First-principles data

theta-Al2O3, (Si_Al–V_O) defect complex, in its lowest form at each charge | r2SCAN meta-GGA (remark: not checked against measurements) | lowest eigenvalue of the elastic dipole tensor in charge state -1, with the Fermi level at the VBM (positive for lattice expansion) -9.8 eV | intermediate principal value of the elastic dipole tensor (positive = expansive) for charge state -1, Fermi level at the VBM 0.6 eV | largest principal value of the elastic dipole tensor in charge state -1 with the Fermi level at the VBM (positive for lattice expansion) 8.9 eV
InP, (O_P–O_P) defect complex, in its lowest form at each charge | HSE06 hybrid DFT | lowest eigenvalue of the elastic dipole tensor in charge state +2, with the Fermi level at the VBM (positive for lattice expansion) -13.9 eV | intermediate principal value of the elastic dipole tensor (positive = expansive) for charge state +2, Fermi level at the VBM -9.0 eV | largest principal value of the elastic dipole tensor in charge state +2 with the Fermi level at the VBM (positive for lattice expansion) -2.3 eV
epsilon-CoSi, Sb_Si center | r2SCAN meta-GGA (remark: a doubtful electronic state; not checked against measurements) | algebraically smallest eigenvalue of P_ij, the elastic dipole tensor (positive if the crystal expands) 13.7 eV | P_2, elastic dipole tensor eigenvalue with P_1 ≤ P_2 ≤ P_3 (positive for expansion) 13.7 eV | largest principal value of the elastic dipole tensor (positive for lattice expansion) 17.3 eV
β-Si3N4 in P6_3/m, Pd_Si center, in its lowest form at each charge | r2SCAN meta-GGA (remark: the supercell may bias an open shell's anisotropy; not checked against measurements) | lowest eigenvalue of the elastic dipole tensor in charge state -2, with the Fermi level at the VBM (positive for lattice expansion) 13.9 eV | intermediate principal value of the elastic dipole tensor (positive = expansive) for charge state -2, Fermi level at the VBM 22.8 eV | largest principal value of the elastic dipole tensor in charge state -2 with the Fermi level at the VBM (positive for lattice expansion) 29.6 eV
β-Ga2O3, Os_Ga center, in its lowest form at each charge | DD-r2SCAN (remark: the supercell may bias an open shell's anisotropy; not checked against measurements) | lowest eigenvalue of the elastic dipole tensor in charge state +2, with the Fermi level at the VBM (positive for lattice expansion) 3.0 eV | intermediate principal value of the elastic dipole tensor (positive = expansive) for charge state +2, Fermi level at the VBM 5.7 eV | largest principal value of the elastic dipole tensor in charge state +2 with the Fermi level at the VBM (positive for lattice expansion) 7.2 eV
GaN, (Li_Ga–F_i) defect complex, in its lowest form at each charge | r2SCAN meta-GGA (remark: the pair may not be bound; not checked against measurements) | lowest eigenvalue of the elastic dipole tensor in charge state -3, with the Fermi level at the VBM (positive for lattice expansion) 10.5 eV | intermediate principal value of the elastic dipole tensor (positive = expansive) for charge state -3, Fermi level at the VBM 11.6 eV | largest principal value of the elastic dipole tensor in charge state -3 with the Fermi level at the VBM (positive for lattice expansion) 20.2 eV
α-BeO, (F_O–H_i) defect complex, in its lowest form at each charge | r2SCAN meta-GGA (remark: the pair may not be bound; not checked against measurements) | lowest eigenvalue of the elastic dipole tensor in charge state +2, with the Fermi level at the VBM (positive for lattice expansion) 4.5 eV | intermediate principal value of the elastic dipole tensor (positive = expansive) for charge state +2, Fermi level at the VBM 6.6 eV | largest principal value of the elastic dipole tensor in charge state +2 with the Fermi level at the VBM (positive for lattice expansion) 20.9 eV
Si, (In_Si–C_i) defect complex, in its lowest form at each charge | DD-r2SCAN | lowest eigenvalue of the elastic dipole tensor in charge state 0 (positive for lattice expansion) 0.0 eV | intermediate principal elastic dipole component, charge 0 (sign convention: positive = expansive) 13.4 eV | maximum eigenvalue of the elastic dipole tensor P_ij for q = 0 (positive = expansive) 22.1 eV